Computed values

TASK predicts that a Si vacancy with added 4 H near the interface of SiO2 on the polar faces of 4H-SiC (depth 0.7 Å in the 4H-SiC, SiO₂ on Si-face (0001), interface 1) (remark: one site in one model; one charge is only metastable; its depth differs with its charge; the same calculation in HSE06 missed its lab check) has a trap energy E_T − E_V for the +1/0 transition, with E_V of 4H-SiC of -4.04 eV.